Simulation summary

Crystal; Symmetry; System; Method; Remark; ²⁹Si a_iso [MHz]; Silicon-29 dipolar hyperfine coupling constant (A∥ − A_iso)/2 [MHz]
4H-silicon carbide; No. 186; substitutional boron impurity at the carbon site paired with a substitutional aluminum impurity at the silicon site, 4H polytype, charge +1, spin 1/2, on the hexagonal site of Si and the quasi-cubic site of C, about Cs symmetry, nucleus: Si with 4 C at 1.88 to 1.89 Å, 4.74 Å from the atom with the most spin, mean of 2 alike; r²SCAN on HSE06 geometries; "this charge is never the stable one; probably depends on the cell's size; a mean over unlike nuclei or directions; rough, as it's sensitive to the k-mesh; the isotropic part lacks core polarization"; 7.69; -1.67